formula & space group & system & method & result \\
\hline
anti-K2NiF4-type Bi2Ca4O & - & - & PBE & volume 27.0 Å³ per atom \\
MnZnS2 & P4/mmm & Fe substituting for Mn, 1 in 8 & PBEsol & substitution energy 0.70 eV \\